Computed values

crystal	symmetry	case	method	remark	E_form [eV]
NiCuZn2	Pmmm	neutral Zn vacancy, 32-atom cell, from the pure elements	PBEsol	-	1.59
Ge2SiN4	I-42d	neutral Li interstitial, 28-atom cell, from the pure elements	LDA	doubtful: it includes the strain energy of another functional's geometry	2.26
rhombohedral Li4Mg2PbSn	#166	neutral Li_Sn defect, 32-atom cell, from the pure elements	MS2	doubtful: it includes the strain energy of another functional's geometry	1.36
trigonal ordered Mg0.5Zn0.5O	#156	neutral V_Zn defect (site 3 of 3), 48-atom cell, from the pure elements	r2SCAN+rVV10	doubtful: it includes the strain energy of another functional's geometry	5.54
Heusler TiAlRu2	-	neutral V_Al defect, 32-atom cell, from the pure elements	PET-MAD-S 1.6 (machine-learned potential)	-	5.21
tetragonal Cd2ZnSSe2	#119	neutral S_i defect, 30-atom cell, from the pure elements	r2SCAN+D4	doubtful: it includes the strain energy of another functional's geometry	1.16
AlB2N3	Cmc21	neutral N interstitial, 48-atom cell, from the pure elements	PBE	-	4.27
CrSiTe3	-	neutral Cr-on-Si antisite in a sheet, 30-atom cell, from the pure elements	PBE	-	1.17
PdPb2	I4/mcm	neutral Pd vacancy, 24-atom cell, Pb-rich	PET-OMAD-S (machine-learned potential)	-	0.04
HfPdNi2Ge2	P4mm	neutral Ni-on-Hf antisite, 24-atom cell, from the pure elements	MACE-MPA-0 (machine-learned potential)	-	1.78
rhombohedral InAlO3	#155	neutral V_O defect (2-fold site), 40-atom cell, from the pure elements	SevenNet-0 (machine-learned potential)	-	4.74
monoclinic Ta2W3Ge5Si5	#8	neutral V_Si defect (next to 1 Ge, 4 Si, 4 Ta and 1 W), 45-atom cell, from the pure elements	r2SCAN	-	2.87
tetragonal Cd2HgS3	#119	neutral V_Hg defect, under +1% of biaxial strain in the (001) plane, 30-atom cell, from the pure elements	PET-OMat-S (machine-learned potential)	-	2.71
monoclinic Pt3PdSi4	#6	neutral V_Pd defect, 32-atom cell, from the pure elements	PBEsol	-	1.80
YScInN3	P3m1	neutral Y vacancy, 24-atom cell, from the pure elements	PBE	doubtful: it includes the strain energy of another functional's geometry	8.01
Mo3CrN4	P-6m2	neutral Cr-on-Mo antisite (site 1 of 2), 32-atom cell, from the pure elements	SevenNet-0 (machine-learned potential)	-	0.03
Al5PAs2Sb2	Cm	neutral Al vacancy (next to 1 As, 1 P and 2 Sb), 30-atom cell, from the pure elements	r2SCAN	doubtful: it includes the strain energy of another functional's geometry	3.57
tetragonal gallium arsenide	#119	neutral Ga_i defect, under -3% of biaxial strain in the (001) plane, 32-atom cell, As-rich	r2SCAN	doubtful: it includes the strain energy of another functional's geometry	4.61
Ga2Al5As7	P1	neutral Ga vacancy, 28-atom cell, from the pure elements	revPBE	doubtful: it includes the strain energy of another functional's geometry	3.25
hexagonal Ge3C	#186	neutral V_Ge defect (next to 3 C), 32-atom cell, Ge-rich	PET-MAD-S 1.6 (machine-learned potential)	-	0.73
orthorhombic ordered Ge0.25Si0.75O2	#65	neutral V_O defect (site 1 of 3), 24-atom cell, from the pure elements	PBE	-	4.94
Zr2InC MAX phase	-	neutral V_In defect, 32-atom cell, from the pure elements	r2SCAN	-	2.81
monoclinic ordered Sn0.125Si0.875C	#6	neutral V_Si defect (site 5 of 7), 32-atom cell, from the pure elements	PBE	-	6.15
L11 PtCu	-	neutral V_Pt defect, 32-atom cell, Cu-rich	PET-OMat-S (machine-learned potential)	-	1.62
In4AsSb3	R3m	neutral In vacancy (site 4 of 4), 32-atom cell, from the pure elements	PBE	-	2.39
niobium diselenide	-	neutral V_Se defect in a sheet, 36-atom cell, Se-rich	PBE	-	1.10
monoclinic SnGe4STe4	#8	neutral Sn_Ge defect (site 4 of 4), 30-atom cell, from the pure elements	LDA	doubtful: it includes the strain energy of another functional's geometry	-0.53
trigonal Ga3P2As	#156	neutral As_P defect (site 1 of 2), 24-atom cell, from the pure elements	r2SCAN	-	0.15
cubic BaNbO3	-	neutral V_Ba defect, 40-atom cell, from the pure elements	PBE	doubtful: it includes the strain energy of another functional's geometry	1.93
ordered GaTe0.5Se0.5	-	neutral Se_Te defect in a sheet, 36-atom cell, from the pure elements	PBE	-	-0.57
ε-indium sulfide	-	neutral Cu_i defect, 30-atom cell, In-rich	PBEsol+D3(BJ)	doubtful: it includes the strain energy of another functional's geometry	1.08
rhombohedral Sb2SSeTe	#160	neutral Te_S defect, 35-atom cell, from the pure elements	LDA	doubtful: it includes the strain energy of another functional's geometry	0.21